Computed values

La3MgCu3 [Cmcm]
functional: r²SCAN
volume-normalized absorption cross section of a small nanosphere in water (400–700 nm): 25 μm²/μm³
volume-normalized absorption cross section of a small nanosphere in water (700–1350 nm): 4.1 μm²/μm³

La2Ir3Ga [R-3m]
functional: r²SCAN
volume-normalized absorption cross section of a small nanosphere in water (400–700 nm): 12 μm²/μm³
volume-normalized absorption cross section of a small nanosphere in water (700–1350 nm): 4.1 μm²/μm³